DFT results

## TaRuCoGa (F-43m), -2% biaxial strain in the (111) plane
PBEsol results
N(E) within ~0.2 eV of EF: 0.557 states/eV per atom
⟨vF⟩: 2.669 10⁵ m/s
spin polarization ratio near the Fermi energy: 45.94 %
maximum local spin moment: 0.749 μ_B
magnetocrystalline anisotropy energy E_MCA (positive favors an easy axis): -0.018 meV/atom
MAE per unit volume (positive for easy-axis anisotropy): -0.218 MJ/m³